DFT results

cleavage of the In–P bond by aqueous OH⁻ in the In(OH)2(H2O)-PH2 cluster model of InP, 4 further explicit waters, etchant at 1 mol/L, hydrolysis by ωB97M-V/SMD//B3LYP-D4 (remark: this method missed its lab check; the metal has fewer neighbors than in many solids, so may react far more easily than its film; the metal may hold too few waters; ωB97M-V's barriers on metals are below measured ones) -> Gibbs energy barrier at 25 °C (largest rise from the reactants or any minimum reached first) 100.1 kJ/mol, log10 of the Eyring rate per bond in s⁻¹ (25 °C, 1 mol/L of etchant) -4.7
oxidation of the Ge–Si bond in the SiGe cluster model GeH(SiH3)(OH)-SiH3 by HO2⁻ in water, 3 further explicit waters, etchant at 1 mol/L, multistep oxidation by ωB97M-V/C-PCM//B3LYP-D4 (remark: this method missed its lab check; ωB97M-V's barriers for Ge and SiGe are far above those from measured etch rates) -> Gibbs energy barrier at 25 °C (largest rise from the reactants or any minimum reached first, even off the path) 39.2 kJ/mol, log10 of the Eyring rate per bond in s⁻¹ (25 °C, 1 mol/L of etchant) 5.9
aqueous cleavage of the Si-O bond of Si(OH)3-OC(O)CH3 (a cluster model of deposited SiO2) by F⁻, 3 further explicit waters, etchant at 1 mol/L, associative path by PBE0-D3(BJ)/SMD//B3LYP-D4 (remark: this method missed its lab check) -> Gibbs energy barrier at 25 °C (largest rise from the reactants or any minimum reached first) 32.2 kJ/mol, log10 of the Eyring rate per bond in s⁻¹ (25 °C, 1 mol/L of etchant) 7.2
NH3-assisted hydrolysis of the Si–C bond in Si(OH)F2-CH3 (a low-k organosilicate cluster model) in aqueous solution, 3 further explicit waters, etchant at 1 mol/L, associative path by r2SCAN-D4/SMD//B3LYP-D4 (remark: this method missed its lab check) -> Gibbs energy barrier at 25 °C (largest rise from the reactants or any minimum reached first) 128.3 kJ/mol, log10 of the Eyring rate per bond in s⁻¹ (25 °C, 1 mol/L of etchant) -9.7
oxidation of the Si–Si bond in the silicon cluster model SiF3-SiH3 by ClO⁻ in aqueous solution, 3 further explicit waters, etchant at 1 mol/L, a second alternative to the lowest path found, multistep oxidation by LC-ωPBE-D3(BJ)/SMD//B3LYP-D4 (remark: this method missed its lab check; rough, as a constrained structure stands in for a saddle; only the oxidant's O transfer was searched, and its Cl transfer may be much faster) -> Gibbs energy barrier at 25 °C (largest rise from the reactants or any minimum reached first) 83.2 kJ/mol
aqueous cleavage of the Si-O bond of Si(OH)3-OC2H5 (a cluster model of deposited SiO2) by water, 3 further explicit waters, in pure water, an alternative to the lowest path found, associative path by PBE0-D3(BJ)/SMD//B3LYP-D4 (remark: this method missed its lab check) -> Gibbs energy barrier at 25 °C (largest rise from the reactants or any minimum reached first) 89.7 kJ/mol
attack of H3PO4 on Si(OH)3-OHf(OH)3 (a cluster representing hafnium silicate) that breaks the Si–O bond in water, 3 further explicit waters, etchant at 1 mol/L, associative path by PBE0-D3(BJ)/SMD//B3LYP-D4 (remark: this method missed its lab check; the metal has fewer neighbors than in many solids, so may react far more easily than its film; the metal may hold too few waters; forms with a further bridge, which can be much lower, were left out) -> Gibbs energy barrier at 25 °C (largest rise from the reactants or any minimum reached first) 82.7 kJ/mol, log10 of the Eyring rate per bond in s⁻¹ (25 °C, 1 mol/L of etchant) -1.7
aqueous cleavage of the Si-O bond of Si(OH)3-OAs(OH)2 (a cluster model of arsenic-doped oxide) by water (helped by NH3), 3 further explicit waters, etchant at 1 mol/L, an alternative to the lowest path found, associative path by PBE0-D3(BJ)/SMD//B3LYP-D4 (remark: this method missed its lab check) -> Gibbs energy barrier at 25 °C (largest rise from the reactants or any minimum reached first) 62.3 kJ/mol
H3PO4-induced splitting of In(OH)F(H2O)-NHIn(OH)2(H2O) (InN model cluster) at its In–N bond under aqueous conditions, 3 further explicit waters, etchant at 1 mol/L, a path on which the metal first binds the new group by PBE0-D3(BJ)/SMD//B3LYP-D4 (remark: this method missed its lab check; the metal has fewer neighbors than in many solids, so may react far more easily than its film; the metal may hold too few waters; ωB97M-V's barriers on metals are below measured ones; forms with a further bridge, which can be much lower, were left out) -> Gibbs energy barrier at 25 °C (largest rise from the reactants or any minimum reached first, even off the path) 74.5 kJ/mol, log10 of the Eyring rate per bond in s⁻¹ (25 °C, 1 mol/L of etchant) -0.3
wet-etch step in which aqueous HF2⁻ and NH4⁺ together break the Si-N bond of the SiCN model Si(CH3)2(NH2)-NHSiH3, 3 further explicit waters, etchant at 1 mol/L, its parts already together, associative path by PBE0-D3(BJ)/SMD//B3LYP-D4 (remark: this method missed its lab check; probably overstates the barrier, as another protonated group would leave first; ωB97M-V's Si-N barriers are far below those from measured etch rates) -> Gibbs energy barrier at 25 °C (largest rise from the reactants or any minimum reached first) 32.9 kJ/mol, log10 of the Eyring rate per bond in s⁻¹ (25 °C, 1 mol/L of preassociated etchant) 7.0
OH⁻ attack with Si–N bond breaking at the SiF2-NH site of a SiF2NH(SiH2NH) ring cluster representing silicon nitride in aqueous medium, 3 further explicit waters, etchant at 1 mol/L, associative path by ωB97M-V/SMD//B3LYP-D4 (remark: this method missed its lab check; ωB97M-V's Si-N barriers are far below those from measured etch rates) -> Gibbs energy barrier at 25 °C (largest rise from the reactants or any minimum reached first) 36.7 kJ/mol, log10 of the Eyring rate per bond in s⁻¹ (25 °C, 1 mol/L of etchant) 6.4, log10 of the second-order Eyring rate constant per bond in L mol⁻¹ s⁻¹ (25 °C, dilute limit) 6.4
the aqueous cleavage of the Ge-O bond of Ge(GeH3)3-OGeH3 (a cluster model of germanium's native oxide) by H3PO4, 3 further explicit waters, etchant at 1 mol/L, an alternative to the lowest path found, direct path with no adduct by ωB97M-V/C-PCM//B3LYP-D4 (remark: this method missed its lab check) -> Gibbs energy barrier at 25 °C (largest rise from the reactants or any minimum reached first) 80.7 kJ/mol